Calculated properties

HSE06 predicts that Cs₂CaSnCl₆ (Fm3̄m, No. 225) has a calculated band gap of 4.46 eV.